With B3LYP-D4/C-PCM, we obtain for the ZnTe cluster model Zn(OH)(H<sub>2</sub>O)<sub>2</sub>-TeH in the intermediate state of its Zn–Te bond-breaking reaction with HF in water (3 further explicit waters, etchant at 1 mol/L, a path on which the metal first binds the new group; at this point: with the bond whole and a new group other than water on the metal) a Zn-Te bond distance (bond to the leaving group) of 2.571 Å, a new Zn–F bond length of 1.958 Å and an angle between the newly formed bond and the leaving-group bond of 118 °.